Simulation summary

InAlS3 [No. 161], +2% biaxial strain in the (0001) plane, other dimensions held / GW (G₀W₀@PBE) / calculated E_g^dir: 2.323 eV
CsScHgF6 [No. 149] / SevenNet-0 (machine-learned potential) / mean atomic volume: 22.0 Å3/atom
SrAu2BiF8 [No. 2] / SevenNet-l3i5 (machine-learned potential) / VRH shear modulus G: 10.04 GPa / Hill-averaged Young's modulus: 27.35 GPa / Poisson's ratio from the Hill-averaged bulk and shear moduli: 0.363 / longitudinal acoustic velocity (polycrystalline average): 2.626 km/s / polycrystalline transverse sound velocity: 1.218 km/s / Debye temperature from elastic constants: 158.1 K
Sc2PdZn [No. 225] / rev-vdW-DF2 / elastic stiffness constant C44: 49.06 GPa / Poisson's ratio from the Hill-averaged bulk and shear moduli: 0.322 / longitudinal acoustic velocity (polycrystalline average): 5.018 km/s / polycrystalline transverse sound velocity: 2.571 km/s / Debye temperature from elastic constants: 326.3 K
PdV7Ge4 [P-3m1] / HISS / calculated band gap: 0.00 eV
BaCaSnBiO6 [No. 216] / r2SCAN / density of electronic states g(E) within roughly 0.2 eV on either side of the Fermi level: 0.107 states/eV per atom
Pt4RhCu5 [No. 12] / r2SCAN / density of electronic states g(E) within roughly 0.2 eV on either side of the Fermi level: 0.801 states/eV per atom
In2AlAs2Sb [No. 164], -0.5% biaxial strain in the (0001) plane / r2SCAN / mean atomic volume: 22.9 Å3/atom
In4Al3As4P3 [No. 160], at 6 GPa / PBEsol / mean atomic volume: 22.9 Å3/atom
Ba2AuO2Br [No. 166] / r2SCAN / enthalpy of formation: -2.27 eV per atom
Cs2PdHgBr6 [No. 139], -2% uniaxial strain along [100] / PET-OMat-S (machine-learned potential) / ΔE vs. the undeformed cell: 0.492 meV/atom / applied uniaxial stress (σ > 0 for tension): -0.248 GPa
ZrNiAgSi2 [No. 119] / r2SCAN / elastic stiffness constant C33: 259.8 GPa / elastic stiffness constant C44: 74.23 GPa / Poisson's ratio from the Hill-averaged bulk and shear moduli: 0.304 / longitudinal acoustic velocity (polycrystalline average): 6.042 km/s / polycrystalline transverse sound velocity: 3.206 km/s / Debye temperature from elastic constants: 430.6 K
Ti2Mo2AgCu3 [No. 99] / r2SCAN / mean atomic volume: 14.6 Å3/atom
Ti2MoAl3 [Cmmm] / LAK (remark: doubtful: it includes the strain energy of another functional's geometry) / enthalpy of formation: -0.39 eV per atom
Cd2BiPO6 [No. 36] / PBEsol (remark: doubtful) / harmonic mean of the directional hole effective masses: 2.691 m_0
PbZn2O3 [No. 71] / SevenNet-0 (machine-learned potential) / VRH shear modulus G: 36.08 GPa / Hill-averaged Young's modulus: 98.67 GPa / Poisson's ratio from the Hill-averaged bulk and shear moduli: 0.368 / longitudinal acoustic velocity (polycrystalline average): 4.615 km/s / polycrystalline transverse sound velocity: 2.112 km/s / Debye temperature from elastic constants: 299.8 K